Task: estimate the HISS result for N_O with added H near the a-Al2O3/a-InGaZnO4 interface (d_int = 6.6 Å (in a-InGaZnO4, from interface #2)) (remark: one site in one model; a metastable level in HSE06; the glass itself may hold the carrier; the passivant doesn't stay bonded at the defect; includes a wider rearrangement of the stack; an unsure charge correction; the same calculation in HSE06 missed its lab check).
Answer: trap energy E_T − E_V for the +4/+3 transition, with respect to the a-InGaZnO4 valence band 2.93 eV

Task: estimate the DFT (r2SCAN) result for substitutional C on the O site near the a-SiO2/a-InGaZnO4 interface, model 2 (d_int = 6.6 Å (in a-InGaZnO4, from interface #1)) (remark: one site in one model; one charge is only metastable; the glass itself may hold the carrier; includes a wider rearrangement of the stack; an unsure charge correction; the same calculation in HSE06 missed its lab check).
Answer: trap energy E_T − E_V for the +6/+4 transition, with respect to the a-InGaZnO4 valence band 1.63 eV

Q: What does TASK give for Zn on Hf's site near the interface of amorphous HfO2 on amorphous InGaZnO4 (0.5 Å into the amorphous HfO2 from interface 2, at a site bonded to 8 O) (remark: one site in one model; one charge is only metastable; the glass itself may hold the carrier; includes a wider rearrangement of the stack; involves a charge at which the stack's own anions bond to each other; not converged with the cell's size; the same calculation in HSE06 missed its lab check)?
A: The trap energy E_T − E_V for the +2/+1 transition, with respect to the a-InGaZnO4 valence band is 0.25 eV.